{"formula": "Pt3Al", "sg": "P4/mbm", "xc": "rev-vdW-DF2", "mean atomic volume [Å^3/atom]": 14.9}
{"formula": "amorphous 3:1:2 indium-gallium-zinc oxide", "case": "O atom (bonded to 4 In at 2.07 to 2.42 Å), defect-free, quenched sample 4", "xc": "r2SCAN", "remark": "such values missed their lab check; a learned potential made the glass", "nuclear quadrupole coupling constant C_Q of ¹⁷O [MHz]": -3.24, "η (EFG)": 0.38}
{"formula": "amorphous 3:2:1 indium-gallium-zinc oxide", "case": "O atom (neighbours Ga at 1.97 Å (which has 5 O), Zn at 2.01 Å (4 O), In at 2.06 Å (5 O), In at 2.27 Å (6 O); 3.12 Å from the defect) at interstitial H (charge -1; as H on metal; nearest metals Ga at 1.8 Å, In at 2.0 Å, Zn at 2.4 Å, In at 2.5 Å and Ga at 2.8 Å)", "xc": "r2SCAN", "remark": "such values missed their lab check; a learned potential made the glass; usually not the lowest form at this charge; includes a lasting rearrangement of the glass", "nuclear quadrupole coupling constant C_Q of ¹⁷O [MHz]": -2.86, "η (EFG)": 0.74}
{"formula": "rutile TiO2 with 5 Sn for Ti in 8 formula units", "case": "one quasi-random cell, stress-free, space group Imm2, the ideal rutile cell's axes a ≤ b, single domain at 0 K and fixed strain", "xc": "LDA", "remark": "the same calculation in r2SCAN+rVV10 missed its lab check; seems to include a switch that may be irreversible; the cell is polar, so this may be a frozen ferroelectric's response; undoped rutile TiO2 comes out much too soft", "effective dielectric constant along the b axis over a ±1 MV/cm field range": 88.1, "induced polarization along b at 1 MV/cm (stiffer sense) [μC cm⁻²]": 3.10, "b-axis energy storage density (ESD) at 1 MV/cm in the stiffer sense [J/cm³]": 1.47, "induced dipole moment per unit volume at 1 MV/cm along the dielectrically softer sense of b [μC cm⁻²]": 12.33, "stored energy density ∫E dP from 0 to 1 MV/cm along b, on the softer side of the P–E curve [J/cm³]": 1.40}
{"formula": "Si(111), with one H on each top Si atom", "case": "etch step (*Si)3SiH + CF2(g) → (*Si)2SiH-CF2-*Si (CF2 inserting into the Si-Si back bond), 1.15 nm² cell", "xc": "transition-state theory on r2SCAN+rVV10", "remark": "this method missed its lab check on barriers", "log10 of the pseudo-first-order rate constant in s⁻¹ per free site, from the gas at 1 Torr and 25 °C": -5.9, "log10 of the pseudo-first-order rate constant in s⁻¹ per free site, from the gas at 1 Torr and 250 °C": -3.0, "log10 of the pseudo-first-order rate constant in s⁻¹ per free site, from the gas at 1 Torr and 600 °C": -1.3, "log10 of the rate constant (s⁻¹) from the adsorbed state at 25 °C": 2.4}
{"formula": "cubic Y2O3", "sg": "Ia-3", "case": "vacancy of O, charge 0, atom: Y with 5 O at 2.22 to 2.35 Å, 2.3 Å from the defect", "xc": "r2SCAN ΔSCF", "remark": "such values missed their lab check, which had only other elements", "yttrium 3d core-electron binding energy minus its value at the same site in the defect-free lattice [eV]": -0.62, "Y 3d core-level binding energy shift relative to the average over Y sites in the perfect crystal [eV]": -0.65, "Y 3d initial-state CLS vs. the equivalent site in defect-free bulk [eV]": -0.06, "final-state contribution to the Y 3d core-level shift relative to the same site in the perfect crystal [eV]": -0.56}
{"formula": "monoclinic zirconia", "case": "Va_{O}–Va_{Zr}, charge -3, spin 1/2, on the O site with 3 Zr at a mean 2.09 Å, about C1 symmetry, nucleus: O with 4 Zr at 2.13 to 2.31 Å, 5.55 Å from the atom with the most spin", "xc": "DD-PBE0 on HSE06 geometries", "¹⁷O hyperfine coupling (Axx + Ayy + Azz)/3 [MHz]": -4.81, "A_dip(¹⁷O) (A∥ = A_iso + 2A_dip) [MHz]": -0.91, "CQ(¹⁷O) [MHz]": -0.85, "integrated spin magnetization in the atom's Voronoi volume [electrons]": 0.007}
{"formula": "hydrogen interstitial (H_i) in low-density amorphous InGaZnO4, density 5.24 g/cc", "case": "168-atom sample no. 3", "xc": "HSE06 (relaxed in HSE06)", "remark": "a learned potential made the glass; the activation energy is too high, to judge by measurements", "long-range migration barrier from the lowest-energy site, charge state +1 [eV]": 1.27}